Computed values

| crystal | symmetry | functional | result |
|---|---|---|---|
| intermetallic BaAgIn$_5$ | P4/mmm, no. 123 | DFT-r2SCAN | average Bader volume of Ba 26.0 Å³; average Bader volume of Ag 23.0 Å³; average Bader volume of In 29.1 Å³ |
| Ba5Ru3O12 | Pnma | DFT-r2SCAN | average Bader volume of Ba 23.8 Å³; average Bader volume of Ru 9.9 Å³; average Bader volume of O 13.9 Å³ |
| intermetallic Mg$_3$Pd$_{12}$In | P4/mmm, no. 123 | DFT-r2SCAN | average Bader volume of Mg 5.4 Å³; average Bader volume of Pd 18.0 Å³; average Bader volume of In 14.4 Å³ |
| SrAcZn2 | Fm-3m | DFT-r2SCAN | average Bader volume of Sr 21.0 Å³; average Bader volume of Ac 31.5 Å³; average Bader volume of Zn 32.6 Å³ |
| Li4Co3Fe(PO4)4 | Pm | r2SCAN+U | average Bader volume of Li 3.1 Å³; average Bader volume of Co 9.7 Å³; average Bader volume of Fe 9.9 Å³; average Bader volume of P 2.8 Å³; average Bader volume of O 13.9 Å³ |
| Li3Mn2NpSe6 | C2/m | DFT-r2SCAN | average Bader volume of Li 3.9 Å³; average Bader volume of Mn 12.0 Å³; average Bader volume of Np 19.7 Å³; average Bader volume of Se 32.4 Å³ |
| intermetallic Cu$_2$AuGa$_2$ | C2/m, no. 12 | DFT-r2SCAN | average Bader volume of Cu 12.7 Å³; average Bader volume of Au 20.8 Å³; average Bader volume of Ga 14.6 Å³ |
| Nd(SeO$_3$)Cl | Pnma, no. 62 | DFT-r2SCAN | average Bader volume of Nd 16.7 Å³; average Bader volume of Se 14.6 Å³; average Bader volume of Cl 27.9 Å³; average Bader volume of O 14.1 Å³ |
| keatite (SiO$_2$) | - | DFT-r2SCAN | average Bader volume of Si 2.7 Å³; average Bader volume of O 19.0 Å³ |
| Pb$_2$CdO$_2$F$_2$ | C2/m, no. 12 | r2SCAN+rVV10 | average Bader volume of Pb 24.7 Å³; average Bader volume of Cd 15.0 Å³; average Bader volume of O 14.3 Å³; average Bader volume of F 14.4 Å³ |
| MgZrAu | P-62m | DFT-r2SCAN | average Bader volume of Mg 6.0 Å³; average Bader volume of Zr 16.8 Å³; average Bader volume of Au 36.7 Å³ |
| YSc$_2$HfS$_6$ (yttrium scandium hafnium sulfide) | R3, no. 146 | DFT-r2SCAN | average Bader volume of Y 14.6 Å³; average Bader volume of Sc 10.5 Å³; average Bader volume of Hf 12.9 Å³; average Bader volume of S 28.7 Å³ |
| Cs$_4$ZnH$_6$ (cesium zinc hydride) | Cm, no. 8 | r2SCAN+rVV10 | average Bader volume of Cs 40.3 Å³; average Bader volume of Zn 16.6 Å³; average Bader volume of H 16.5 Å³ |
| intermetallic TiCo$_3$Al$_2$ | Cmmm, no. 65 | DFT-r2SCAN | average Bader volume of Ti 9.0 Å³; average Bader volume of Co 17.1 Å³; average Bader volume of Al 5.9 Å³ |
| Cs$_2$PoF$_6$ | P$\bar{3}$m1, no. 164 | DFT-r2SCAN | average Bader volume of Cs 34.5 Å³; average Bader volume of Po 15.0 Å³; average Bader volume of F 17.0 Å³ |
| Na$_6$CoCl$_8$ (sodium cobalt chloride) | R$\bar{3}$m, no. 166 | r2SCAN+U | average Bader volume of Na 9.2 Å³; average Bader volume of Co 10.9 Å³; average Bader volume of Cl 33.8 Å³ |
| U$_2$O$_5$ (uranium oxide) | C2/c, no. 15 | r2SCAN+U | average Bader volume of U 15.9 Å³; average Bader volume of O 16.2 Å³ |
| YbAgBi | P63mc | r2SCAN+rVV10 | average Bader volume of Yb 18.2 Å³; average Bader volume of Ag 23.7 Å³; average Bader volume of Bi 34.4 Å³ |
| La$_3$Rh$_4$P$_4$ (lanthanum rhodium phosphide) | Immm, no. 71 | DFT-r2SCAN | average Bader volume of La 19.9 Å³; average Bader volume of Rh 18.4 Å³; average Bader volume of P 17.9 Å³ |
| MgZrAl2 | P4/mmm | DFT-r2SCAN | average Bader volume of Mg 6.0 Å³; average Bader volume of Zr 19.2 Å³; average Bader volume of Al 24.0 Å³ |
| La$_2$Pt$_2$GeAs | P$\bar{6}$m2, no. 187 | DFT-r2SCAN | average Bader volume of La 21.2 Å³; average Bader volume of Pt 25.6 Å³; average Bader volume of Ge 21.0 Å³; average Bader volume of As 22.1 Å³ |
| Zr4AuN2 | Cmcm, no. 63 | DFT-r2SCAN | average Bader volume of Zr 14.5 Å³; average Bader volume of Au 28.0 Å³; average Bader volume of N 13.3 Å³ |
| FeCo$_3$B$_4$ (iron cobalt boride) | Pm, no. 6 | DFT-r2SCAN | average Bader volume of Fe 8.6 Å³; average Bader volume of Co 8.7 Å³; average Bader volume of B 6.7 Å³ |
| C10H32CuN2O14P4 | P-1 | r2SCAN+rVV10 | average Bader volume of N 11.5 Å³; average Bader volume of H 4.8 Å³; average Bader volume of Cu 9.8 Å³; average Bader volume of C 8.7 Å³; average Bader volume of P 3.4 Å³; average Bader volume of O 16.6 Å³ |
| Ca2Ir3AuGa4 | P-4m2 | DFT-r2SCAN | average Bader volume of Ca 13.4 Å³; average Bader volume of Ir 25.7 Å³; average Bader volume of Au 22.6 Å³; average Bader volume of Ga 14.4 Å³ |
| intermetallic SrMgNi$_2$In$_4$ | Amm2, no. 38 | DFT-r2SCAN | average Bader volume of Sr 18.3 Å³; average Bader volume of Mg 8.4 Å³; average Bader volume of Ni 19.6 Å³; average Bader volume of In 25.7 Å³ |
| Fr$_2$GeSe$_4$ | C2/m, no. 12 | r2SCAN+rVV10 | average Bader volume of Fr 44.1 Å³; average Bader volume of Ge 15.9 Å³; average Bader volume of Se 38.0 Å³ |
| KAc$_2$Cl$_7$ (potassium actinium chloride) | R$\bar{3}$m, no. 166 | r2SCAN+rVV10 | average Bader volume of K 21.2 Å³; average Bader volume of Ac 23.8 Å³; average Bader volume of Cl 32.8 Å³ |
| intermetallic Sr$_2$Au$_4$In$_3$Sn | P$\bar{4}$m2, no. 115 | DFT-r2SCAN | average Bader volume of Sr 20.7 Å³; average Bader volume of Au 29.4 Å³; average Bader volume of In 22.3 Å³; average Bader volume of Sn 25.4 Å³ |
| Na$_2$CdO$_2$ (sodium cadmium oxide) | P2$_1$/c, no. 14 | DFT-r2SCAN | average Bader volume of Na 9.3 Å³; average Bader volume of Cd 19.1 Å³; average Bader volume of O 19.0 Å³ |
| WO(Se2O5)(SeO3) | Cc | r2SCAN+rVV10 | average Bader volume of W 8.9 Å³; average Bader volume of Se 14.9 Å³; average Bader volume of O 14.7 Å³ |
| Y$_7$AsS$_5$ | Cmcm, no. 63 | DFT-r2SCAN | average Bader volume of Y 17.2 Å³; average Bader volume of As 35.4 Å³; average Bader volume of S 27.0 Å³ |